hydroxylated wurtzite ZnO(0001) with 5.6 bridging OH/nm², reaction O-H* + SiH3(NiPr2) → O-SiH3* + HNiPr2 (first ligand exchange), 1.08 nm² surface cell by r2SCAN+rVV10 (remark: the polar slab has an unscreened field) -> Bader net atomic charge on the reacting H atom, transition state 0.56 e, Bader net atomic charge on the reacting Si atom, transition state 2.95 e, Bader net atomic charge on the reacting N atom, transition state -1.32 e
Cu<sub>2</sub>O(100) with 5.6 bridging OH per 100 Å² (model for the native oxide on copper), reaction C5H7O2* + H* → Hacac at a full inhibitor layer of acetylacetone (enol) (bound by Hacac + OH* → C5H7O2* + H2O; 2.8 per nm²), 1.43 nm² supercell by r2SCAN+rVV10 (remark: the saddle may be that of another motion) -> Bader net atomic charge of the reacting H at the saddle point 0.61 e
amorphous HfO<sub>2</sub> surface with an OH density of 6.7 nm⁻², reaction C2F3O2* + H* → CF3COOH at a full inhibitor layer of CF3COOH (bound by CF3COOH + OH* → C2O2F3* + H2O; 4.2 per nm²), 1.19 nm² supercell by r2SCAN+rVV10 (remark: one patch of a glass that a learned potential made) -> Bader net atomic charge of the reacting H at the saddle point 0.66 e
amorphous Si<sub>3</sub>N<sub>4</sub> with surface densities of 4.3 NH<sub>2</sub> and 4.3 NH per nm², reaction N-H* + HfI4 → N-HfI3* + HI at a full inhibitor layer of butanal (bound by butanal → C4H8O*; 0.9 per nm²), 1.16 nm² supercell by r2SCAN+rVV10 (remark: one patch of a glass that a learned potential made; the slab has a lower form) -> Bader net atomic charge of the reacting H at the saddle point 0.48 e, Bader net atomic charge of the reacting Hf at the saddle point 2.24 e, Bader net atomic charge of the reacting I at the saddle point -0.72 e
amorphous WO3 with 4.1 OH per nm² (a model of tungsten's native oxide), reaction O-H* + MoO2Cl2 → O-MoO2Cl* + HCl at a full inhibitor layer of ethanol (bound by EtOH + OH* → C2H5O* + H2O; 3.4 per nm²), 1.46 nm² cell by r2SCAN+rVV10 (remark: one patch of a glass that a learned potential made) -> Bader net atomic charge of the reacting H at the saddle point 0.56 e, Bader net atomic charge of the reacting Mo at the saddle point 2.56 e, Bader net atomic charge of the reacting Cl at the saddle point -0.67 e
amorphous TiO<sub>2</sub> surface with an OH density of 4.1 nm⁻², reaction O-H* + Ru(EtCp)2 → O-Ru(EtCp)* + EtCpH (Ru(EtCp)2 = bis(ethylcyclopentadienyl)ruthenium) at a full inhibitor layer of aniline (bound by aniline + OH* → C6H6N* + H2O; 2.7 per nm²), 1.46 nm² supercell by r2SCAN+rVV10 (remark: one patch of a glass that a learned potential made) -> Bader net atomic charge of the reacting H at the saddle point 0.44 e, Bader net atomic charge of the reacting Ru at the saddle point 0.78 e, Bader net atomic charge of the reacting C at the saddle point -0.21 e
bare W(110), reaction [C6H5N]H* + Mo(NMe2)4 → [C6H5N]Mo(NMe2)3* + HNMe2 (Mo(NMe2)4 = tetrakis(dimethylamido)molybdenum) at a full inhibitor layer of aniline (bound by aniline → C6H6N* + ½ H2; 2.0 per nm²), 1.48 nm² cell by r2SCAN+rVV10 -> Bader net atomic charge of the reacting H at the saddle point 0.48 e, Bader net atomic charge of the reacting Mo at the saddle point 2.06 e
amorphous SiO<sub>2</sub> surface with an OH density of 4.1 nm⁻², reaction O-H* + SiMe3(OMe) → O-SiMe3* + MeOH (SiMe3(OMe) = methoxytrimethylsilane), 1.45 nm² supercell by r2SCAN+rVV10 (remark: one patch of a glass that a learned potential made; the slab has a lower form) -> Bader net atomic charge of the reacting H at the saddle point 0.65 e, Bader net atomic charge of the reacting Si at the saddle point 3.02 e
amorphous Ta<sub>2</sub>O<sub>5</sub> surface with an OH density of 4.7 nm⁻², reaction C3H9OSi* + H* → C3H10OSi at a full inhibitor layer of (dimethylamino)trimethylsilane (bound by SiMe3(NMe2) + H* → SiC3H9* + C2H7N; 3.9 per nm²), 1.27 nm² supercell by r2SCAN+rVV10 (remark: one patch of a glass that a learned potential made; the slab has a lower form) -> Bader net atomic charge of the reacting H at the saddle point 0.63 e
hydroxylated m-ZrO<sub>2</sub>(-111) with 4.5 bridging OH groups per nm², reaction O-H* + Zr(NEtMe)4 → O-Zr(NEtMe)3* + HNEtMe (first ligand exchange), 1.33 nm² surface cell by r2SCAN+rVV10 (remark: crowded by its periodic images) -> Bader net atomic charge on the reacting H atom, transition state 0.57 e, Bader net atomic charge on the reacting Zr atom, transition state 2.44 e, Bader net atomic charge on the reacting N atom, transition state -1.22 e
amorphous Al<sub>2</sub>O<sub>3</sub> surface with an OH density of 7.2 nm⁻², reaction O-H* + MoCl5 → O-MoCl4* + HCl at a full inhibitor layer of butyltrihydroxysilane (bound by Si(nBu)(OH)3 + OH* → SiC4H11O3* + H2O; 3.6 per nm²), 1.11 nm² supercell by r2SCAN+rVV10 (remark: an unconfirmed saddle; one patch of a glass that a learned potential made; the slab has a lower form) -> Bader net atomic charge of the reacting H at the saddle point 0.52 e, Bader net atomic charge of the reacting Cl at the saddle point -0.53 e